Computed values

MgRuO4 (No. 13), Zn at an interstitial site | DFT (r2SCAN) (remark: with one Mg atom pushed out of its site) | partial atomic volume of a single added Zn atom: 9.7 Å³
La18Ni12O41 (No. 8), Zn at an interstitial site | r2SCAN+U | partial atomic volume of a single added Zn atom: 28.0 Å³ | ΔM_tot of the cell on adding one Zn atom: 1.7 μB